MgSb [Pbca] by r2SCAN+rVV10 => highest phonon frequency 286 cm-1, highest longitudinal phonon frequency at gamma 286 cm-1, mean phonon frequency 154 cm-1, Debye temperature of the mean phonon frequency 295 K, widest phonon gap 20 cm-1, zero point energy 28.6 meV/atom
monoclinic Ag2Sn3Te4 [C2/m] by r2SCAN+rVV10 (remark: may be too low, without LO-TO splitting) => highest phonon frequency 142 cm-1
rhombohedral Ta3P6TeO24 [R3] by r2SCAN (remark: may be too low, without LO-TO splitting) => highest phonon frequency 1205 cm-1
Janus SnSeS [P3m1] by r2SCAN+rVV10 => highest phonon frequency 330 cm-1, highest longitudinal phonon frequency at gamma 329 cm-1, mean phonon frequency 173 cm-1, Debye temperature of the mean phonon frequency 331 K, widest phonon gap 7 cm-1, zero point energy 32.1 meV/atom
monoclinic TlCu2O2(SeO4)2 [C2/m] by r2SCAN (remark: has imaginary modes; may be too low, without LO-TO splitting) => highest phonon frequency 949 cm-1
hexagonal aluminum selenite (Al2(SeO3)3) [P6_3/m] by r2SCAN => highest phonon frequency 995 cm-1, highest longitudinal phonon frequency at gamma 995 cm-1, mean phonon frequency 420 cm-1, Debye temperature of the mean phonon frequency 806 K, widest phonon gap 59 cm-1, zero point energy 78.1 meV/atom
monoclinic SrCuIrO5 [C2/c] by r2SCAN (remark: has imaginary modes; may be too low, without LO-TO splitting) => highest phonon frequency 760 cm-1
tetragonal K2MgSnTe4 [I-42m] by r2SCAN+rVV10 => highest phonon frequency 274 cm-1, highest longitudinal phonon frequency at gamma 274 cm-1, mean phonon frequency 113 cm-1, Debye temperature of the mean phonon frequency 216 K, widest phonon gap 33 cm-1, zero point energy 20.9 meV/atom
tetragonal KRh2As2 [I4/mmm] by r2SCAN => highest phonon frequency 278 cm-1, mean phonon frequency 164 cm-1, Debye temperature of the mean phonon frequency 315 K, widest phonon gap 35 cm-1, zero point energy 30.5 meV/atom, isochoric specific heat at 298 K 0.297 J/(g K)
cubic Sc3GaN [Pm-3m] by r2SCAN => highest phonon frequency 539 cm-1, mean phonon frequency 261 cm-1, Debye temperature of the mean phonon frequency 501 K, widest phonon gap 100 cm-1, zero point energy 48.6 meV/atom, isochoric specific heat at 298 K 0.490 J/(g K)
antifluorite magnesium silicide by r2SCAN => highest phonon frequency 354 cm-1, highest longitudinal phonon frequency at gamma 354 cm-1, mean phonon frequency 231 cm-1, Debye temperature of the mean phonon frequency 442 K, widest phonon gap 0 cm-1, zero point energy 42.9 meV/atom; vs experiment: zone-centre LO phonon = 350 cm⁻¹ (300 K, free-carrier Drude term subtracted, dispersive Fourier reflection spectroscopy), Debye temperature = 398 K
orthorhombic YWB4 [Pbam] by r2SCAN => highest phonon frequency 882 cm-1, mean phonon frequency 471 cm-1, Debye temperature of the mean phonon frequency 904 K, widest phonon gap 96 cm-1, zero point energy 87.7 meV/atom, isochoric specific heat at 298 K 0.309 J/(g K)
beta-gallium selenide [P6_3/mmc] by r2SCAN+rVV10 => highest phonon frequency 310 cm-1, mean phonon frequency 164 cm-1, Debye temperature of the mean phonon frequency 315 K, widest phonon gap 43 cm-1, zero point energy 30.5 meV/atom, isochoric specific heat at 298 K 0.315 J/(g K); vs experiment: Debye temperature = 190 K (hexagonal, 0 K)
cubic ZrRh3B [Pm-3m] by r2SCAN => highest phonon frequency 689 cm-1, mean phonon frequency 235 cm-1, Debye temperature of the mean phonon frequency 450 K, widest phonon gap 246 cm-1, zero point energy 43.6 meV/atom, isochoric specific heat at 298 K 0.264 J/(g K)
YScO3 [P63cm] by r2SCAN => highest phonon frequency 714 cm-1, highest longitudinal phonon frequency at gamma 714 cm-1, mean phonon frequency 347 cm-1, Debye temperature of the mean phonon frequency 666 K, widest phonon gap 0 cm-1, zero point energy 64.6 meV/atom
trigonal ZnSnTeO6 [P321] by r2SCAN => highest phonon frequency 795 cm-1, mean phonon frequency 387 cm-1, Debye temperature of the mean phonon frequency 742 K, widest phonon gap 16 cm-1, zero point energy 71.9 meV/atom, isochoric specific heat at 298 K 0.404 J/(g K)
monoclinic digallium pentatelluride (Ga2Te5) [C2/m] by r2SCAN+rVV10 => highest phonon frequency 253 cm-1, mean phonon frequency 114 cm-1, Debye temperature of the mean phonon frequency 219 K, widest phonon gap 18 cm-1, zero point energy 21.3 meV/atom, isochoric specific heat at 298 K 0.218 J/(g K)
cubic zirconium oxysulfide (ZrOS) [P2_13] by r2SCAN => highest phonon frequency 626 cm-1, highest longitudinal phonon frequency at gamma 626 cm-1, mean phonon frequency 302 cm-1, Debye temperature of the mean phonon frequency 580 K, widest phonon gap 125 cm-1, zero point energy 56.2 meV/atom
tetragonal LaBiV2O8 [I-4m2] by r2SCAN => highest phonon frequency 937 cm-1, highest longitudinal phonon frequency at gamma 937 cm-1, mean phonon frequency 354 cm-1, Debye temperature of the mean phonon frequency 678 K, widest phonon gap 262 cm-1, zero point energy 65.8 meV/atom
rhombohedral VSb3Se8 [R-3m] by r2SCAN+rVV10 => highest phonon frequency 276 cm-1, mean phonon frequency 139 cm-1, Debye temperature of the mean phonon frequency 266 K, widest phonon gap 10 cm-1, zero point energy 25.8 meV/atom, isochoric specific heat at 298 K 0.274 J/(g K)
orthorhombic GaRhSe3 [Pnma] by r2SCAN+rVV10 => highest phonon frequency 296 cm-1, highest longitudinal phonon frequency at gamma 296 cm-1, mean phonon frequency 176 cm-1, Debye temperature of the mean phonon frequency 337 K, widest phonon gap 9 cm-1, zero point energy 32.7 meV/atom
ZrTiS4 [C2/m] by r2SCAN+rVV10 => highest phonon frequency 376 cm-1, highest longitudinal phonon frequency at gamma 371 cm-1, mean phonon frequency 223 cm-1, Debye temperature of the mean phonon frequency 428 K, widest phonon gap 0 cm-1, zero point energy 41.5 meV/atom
MoSi2-type Ti2Zn [I4/mmm] by r2SCAN => highest phonon frequency 292 cm-1, mean phonon frequency 187 cm-1, Debye temperature of the mean phonon frequency 358 K, widest phonon gap 0 cm-1, zero point energy 34.7 meV/atom, isochoric specific heat at 298 K 0.431 J/(g K)
wolframite-type gallium tantalate by r2SCAN => highest phonon frequency 844 cm-1, mean phonon frequency 388 cm-1, Debye temperature of the mean phonon frequency 744 K, widest phonon gap 0 cm-1, zero point energy 72.2 meV/atom, isochoric specific heat at 298 K 0.351 J/(g K)
hexagonal SrInAsO [P6_3mc] by r2SCAN => highest phonon frequency 559 cm-1, mean phonon frequency 189 cm-1, Debye temperature of the mean phonon frequency 362 K, widest phonon gap 136 cm-1, zero point energy 35.1 meV/atom, isochoric specific heat at 298 K 0.311 J/(g K)
tetragonal CuCrTeO6 [P4_2nm] by r2SCAN (remark: may be too low, without LO-TO splitting) => highest phonon frequency 738 cm-1
Mg2P2Se6 [R-3] by r2SCAN+rVV10 => highest phonon frequency 496 cm-1, mean phonon frequency 205 cm-1, Debye temperature of the mean phonon frequency 394 K, widest phonon gap 91 cm-1, zero point energy 38.2 meV/atom, isochoric specific heat at 298 K 0.385 J/(g K)
cubic cesium hexabromouranate(IV) (Cs2UBr6) [Fm-3m] by r2SCAN+U => highest phonon frequency 207 cm-1, highest longitudinal phonon frequency at gamma 205 cm-1, mean phonon frequency 78 cm-1, Debye temperature of the mean phonon frequency 149 K, widest phonon gap 60 cm-1, zero point energy 14.4 meV/atom
orthorhombic KFe2Se3 [Cmcm] by r2SCAN => highest phonon frequency 317 cm-1, mean phonon frequency 146 cm-1, Debye temperature of the mean phonon frequency 281 K, widest phonon gap 0 cm-1, zero point energy 27.2 meV/atom, isochoric specific heat at 298 K 0.365 J/(g K)
C9H9Br2CuN2 [C2/m] by r2SCAN+rVV10 => highest phonon frequency 3202 cm-1, mean phonon frequency 1063 cm-1, Debye temperature of the mean phonon frequency 2040 K, widest phonon gap 1382 cm-1, zero point energy 197.8 meV/atom, isochoric specific heat at 298 K 0.640 J/(g K)
monoclinic Ca2AlTaO6 [P2_1/c] by r2SCAN => highest phonon frequency 851 cm-1, mean phonon frequency 373 cm-1, Debye temperature of the mean phonon frequency 715 K, widest phonon gap 102 cm-1, zero point energy 69.3 meV/atom, isochoric specific heat at 298 K 0.489 J/(g K)
Ra2PbO4 [I4/mmm] by r2SCAN => highest phonon frequency 607 cm-1, highest longitudinal phonon frequency at gamma 578 cm-1, mean phonon frequency 214 cm-1, Debye temperature of the mean phonon frequency 410 K, widest phonon gap 45 cm-1, zero point energy 39.8 meV/atom